formula  symmetry  functional  volume [Å³/atom]
orthorhombic Rb2CdI3Cl  Immm  LDA  37.4